formula, space group, theory, result
Sr2SeS, "R3m, rhombohedral", r²SCAN+rVV10, in-plane electron effective mass m*ab 0.51 m₀; effective electron mass in the c direction 0.81 m₀
C3H7N3O5, C2/c, r²SCAN+rVV10, b-axis electron effective mass 2.0 m₀; effective electron mass at 8° to the c direction 7.5 m₀; CB effective mass me* at 8° from the a* direction 31 m₀
Ag5AlF8, I-4, r²SCAN, in-plane electron effective mass m*ab 0.51 m₀; effective electron mass in the c direction 0.64 m₀
CdIn2Br2Cl2, "C2/m, monoclinic", r²SCAN+rVV10, b-axis electron effective mass 0.39 m₀; effective mass of electrons at an angle of 2° to the crystallographic a axis 0.46 m₀; electron mass 2° off the ab-plane normal 0.90 m₀
RaMg(CO3)2, "R-3m, rhombohedral", r²SCAN, in-plane electron effective mass m*ab 0.90 m₀; effective electron mass in the c direction 1.1 m₀
Cu2AmO2(PO4)2, "C2/m, monoclinic", r²SCAN, b-axis electron effective mass 12 m₀; effective electron mass in the a direction 13 m₀
C12H24CaCl2N6O7, "C2, monoclinic", r²SCAN+rVV10, b-axis electron effective mass 2.5 m₀; effective electron mass at 20° to the c direction 5.7 m₀; CB effective mass me* at 20° from the a* direction 40 m₀
AuInSe2, "C2, monoclinic", r²SCAN+rVV10, conduction-band effective mass at 4° from [10−1] 0.18 m₀; b-axis electron effective mass 0.56 m₀; conduction-band effective mass at 17° from [101] 0.87 m₀
Rb(NH3)2F, "C2/c, monoclinic", r²SCAN, [101]-direction electron mass 0.48 m₀; b-axis electron effective mass 0.50 m₀; conduction-band effective mass at 8° from [10−1] 0.52 m₀
TlBaNpS4, "I4mm, tetragonal", r²SCAN+rVV10, in-plane electron effective mass m*ab 3.5 m₀; effective electron mass in the c direction 18 m₀
Tl3Co2PaO6, C2/m, r²SCAN+U, effective electron mass in the a direction 0.32 m₀; b-axis electron effective mass 0.36 m₀; conduction-band effective mass normal to the (001) plane 3.8 m₀
K4BiNp3S8, "R-3m, rhombohedral", r²SCAN+rVV10, in-plane electron effective mass m*ab 0.64 m₀; effective electron mass in the c direction 0.90 m₀
AgMoTeO6, "P-31c, trigonal", r²SCAN, in-plane electron effective mass m*ab 2.0 m₀; effective electron mass in the c direction 24 m₀
BaAuCmSe3, "Cmcm, orthorhombic", r²SCAN+rVV10, effective electron mass in the a direction 0.64 m₀; effective electron mass in the c direction 1.4 m₀; b-axis electron effective mass 1.8 m₀
CuAlZrS4, "Imma, orthorhombic", r²SCAN, effective electron mass in the a direction 0.13 m₀; effective electron mass in the c direction 0.39 m₀; b-axis electron effective mass 0.41 m₀
Sr2Cu2SeSF2, "P4mm, tetragonal", r²SCAN, in-plane electron effective mass m*ab 0.31 m₀; effective electron mass in the c direction 0.44 m₀